Formula	Space group	Case	Theory	Remark	Result
ordered Hf₀.₅Zr₀.₅O₂	Pc	O monovacancy paired with substitutional Ta on the Hf site, polar orthorhombic phase, Hf and Zr in alternate (001) planes, charge -2, spin 1/2, on the O site with 1 Hf and 2 Zr at a mean 2.11 Å, about C1 symmetry, nucleus: Zr with 6 O at 2.03 to 2.31 Å, 3.06 Å from the atom with the most spin	HSE	not checked against measurements	CQ(⁹¹Zr) 22.5 MHz; EFG asymmetry parameter η 0.86
amorphous In-Ga mixed oxide with a molar In-to-Ga ratio of 1:5	-	O atom (bonded to 1 In and 2 Ga; 2.56 Å from the defect) at an O vacancy (charge +2; the missing O was bonded to 1 In and 2 Ga; nearest metals Ga at 2.1 Å, Ga at 2.4 Å, In at 2.5 Å, Ga at 3.6 Å and Ga at 3.6 Å)	r²SCAN	such values missed their lab check; a learned potential made the glass; includes a lasting rearrangement of the glass	electric quadrupole coupling constant C_Q of the O-17 nucleus 3.05 MHz; EFG asymmetry parameter η 0.37
Nb	Im3̄m	in tension along [111], other stresses relaxed	GGA-PBEsol	-	σ_true at 27.5% tensile strain 26.3 GPa
initially clean a-HfO₂ carrying 10.0 HCl per square nanometre	-	recoil ejection of HCl from the surface, kick along the outward normal to the group HCl as a whole, which has no covalent bonds to the surface and whose Cl lies 1.31 Å below the highest atom, 1.19 nm² cell at 0 K	r²SCAN	a learned potential made the glass	Cl–H distance inside the group before the recoil kick 1.30 Å; H-Cl distance at its nearest contact with the surface (before the kick) 2.35 Å; total Bader charge of the group before recoil 0.00 e; pre-kick Bader charge of the kicked Cl -0.38 e
Y₂Si₂O₇ with an amorphous structure	-	one N2 molecule, at one cell's lowest site, centred 2.47 Å from the nearest atom of the undisturbed glass, closest contact N to O 2.54 Å	r2SCAN+rVV10	not checked against measurements; a learned potential made the glass	insertion energy (from the gas phase, negative when bound) 0.25 eV; zero-point energy (ZPE) contribution to the energy of solution 0.06 eV
diffusion of the interstitial O in bulk θ-CuAl2	-	-	RPBE+D4	the same calculation in r2SCAN missed its lab check	activation barrier for migration 1.31 eV
Mo	Im3̄m	ordered alloy with Ge on 1 of 16 Mo sites, neutral Mo15Ge cell of symmetry Pm-3m, in tension along [100], other stresses relaxed	r²SCAN	-	E_strain at tensile strain ε = 1% 1.6 meV atom⁻¹; E_strain at tensile strain ε = 2.5% 9.8 meV atom⁻¹; E_strain at tensile strain ε = 5% 37.0 meV atom⁻¹; E_strain at tensile strain ε = 7.5% 78.0 meV atom⁻¹; E_strain at tensile strain ε = 10% 128.8 meV atom⁻¹; E_strain at tensile strain ε = 12.5% 185.3 meV atom⁻¹
amorphous multicomponent oxide with In, Ga and Zn cations in a mole ratio of 1:4:1	-	Ga atom (bonded to 4 O; 2.77 Å from the defect) at an O vacancy holding two H (charge +2; as one H on metal and a hydroxyl; the missing O was bonded to 2 Ga and 1 Zn; nearest metals Ga at 1.8 Å, Ga at 1.9 Å, Zn at 2.6 Å, Ga at 2.9 Å and Ga at 3.7 Å)	r²SCAN	such values missed their lab check; a learned potential made the glass	⁷¹Ga quadrupole coupling constant (C_Q) -18.2 MHz; EFG asymmetry parameter η 0.19
F occupying the oxygen site in a-Ga₂O₃	-	mean over sites	HSE06 (relaxed in HSE06) + transition-state theory with r2SCAN prefactors	a learned potential made the glass; not checked against measurements; a lower hop is often missed; one hop doesn't show how mobile it is	log10 of the F hopping rate in s⁻¹ over the lowest barrier, charge state +1, at 100 °C -6.1; log10 of the F hopping rate in s⁻¹ over the lowest barrier, charge state +1, at 250 °C -0.8; log10 of the F hopping rate in s⁻¹ over the lowest barrier, charge state +1, at 400 °C 2.2
La₂Si₂O₇ with an amorphous structure	-	reaction Si-O + H2 → Si-H + H-O of one molecule with one Si-O bond, at one 1.61 Å bond picked as typical, with the attacked Si bonded to 4 O, and the leaving O to 1 Si and 2 La at angles of 95° and 139° to the bond	r2SCAN on r2SCAN+rVV10 geometries	barely checked against measurements; a learned potential made the glass; other bonds change too; probably about 0.2 eV too low, to judge by coupled cluster on molecules; the search is unsure in glasses with a metal; includes the molecule's move from another atom, where it may react more easily; the attacked bond doesn't fully break	activation energy Ea from the lowest-energy pre-reaction state at the bond 2.28 eV
tungsten-containing Σ = 7 (321)[1̄11] symmetrical tilt boundary in face-centred cubic Ir	-	substituting for Ir, 1.21 solute atoms per nm²	r2SCAN + Landauer transport	this method missed its lab check on pure metals' clean boundaries; the solute hardly binds there; the solute's site lies off the boundary plane; may not be converged	solute-induced increase in specific grain boundary resistance 0.071 fΩ m²; RA 0.826 fΩ m²; average probability of electron reflection 62.3 %; G/A (Landauer) 0.7545 ×10¹⁵ S/m²
(11̄02)-oriented α-Al₂O₃ with 1.6 HBr/nm² adsorbed on a previously adsorbate-free surface	-	1.22 nm² cell	r2SCAN+rVV10	-	number of cleaved back bonds in the supercell 0
bond scission in SiICH₃* to give CH₃* and SiI* on ZrSi₂(021) with Si termination (axis convention c < a < b)	-	-	harmonic transition-state theory on r2SCAN+rVV10//rev-vdW-DF2	the same calculation in rev-vdW-DF2 missed its lab check on barriers	log10 k_fwd (s⁻¹) at 200 °C -2.7; log10 k_fwd (s⁻¹) at 300 °C -0.1; log10 k_fwd (s⁻¹) at 400 °C 1.8; log10(k_rev/s⁻¹) at 300 °C, per site at unit coverages -5.4
initially clean Al(111) surface with F at a coverage of 29.0 × 10¹⁴ cm⁻²	-	recoil ejection of Al from the surface, kick along the outward normal to the Al atom, which has 6 Al-F and 3 Al-Al bonds to the surface and lies 0.98 Å below the highest atom, 0.83 nm² cell at 0 K, one trajectory after a recoil of 22.91 eV	r2SCAN molecular dynamics	-	kinetic energy of Al along the surface normal at t = 35.24 fs 7.81 eV; kinetic energy of Al along the surface normal at t = 41.44 fs 6.72 eV; kinetic energy of Al along the surface normal at t = 49.55 fs 5.55 eV; kinetic energy of Al along the surface normal at t = 56.92 fs 4.76 eV; kinetic energy of Al along the surface normal at t = 66.52 fs 4.02 eV
4H-SiC	-	Ag interstitial, 4H polytype, charge 0, spin 1/2, about Cs symmetry, nucleus: Si with 4 C at 1.85 to 1.91 Å and 1 Si at 2.44 Å, 2.44 Å from the atom with the most spin	PBEsol on HSE06 geometries	this charge is never the stable one	site spin magnetisation (Voronoi-cell integration) 0.043 electrons
(0001) face of ruthenium with 25% of its hcp hollows filled by oxygen in a 2×2 superstructure	-	intact adsorbed HI, coverage 0.99 per nm²	r2SCAN on r2SCAN+rVV10 geometries	at best metastable, as a reacted form is lower	work function after adsorption 4.62 eV